DFT results

slab model of the monoclinic ZrO2 (111) surface (P21/c, free-standing, 6 cation layers), bare surfaces, 1 Ti at Zr sites per 49 Å² cell, dopants in the cation layer just below the surface; PBEsol on r²SCAN+rVV10 geometries (remark: not checked against measurements); E_sol (from rutile TiO2, releasing m-ZrO2) 0.159 eV per Ti; vacuum-level step change ΔΔE_vac (doped minus undoped, dopant side minus opposite side) 0.12 eV
a free-standing (001) film of 6 cation layers cut from monoclinic (P21/c) HfO2, 2×1 cell, bare, doped with 1 Ti for Hf per 53 Å² cell, dopants in the outermost cation layer; PBEsol on r²SCAN+rVV10 geometries (remark: not checked against measurements; includes a lasting rearrangement of the host); E_sol (from rutile TiO2, releasing m-HfO2) -0.677 eV per Ti; vacuum-level step change ΔΔE_vac (doped minus undoped, dopant side minus opposite side) 0.31 eV